First-principles data

(011) Ti2HfN2 surface (Immm), outermost layer Ti, subsurface N by r2SCAN meta-GGA => tensile surface stress averaged over directions 2.8 N/m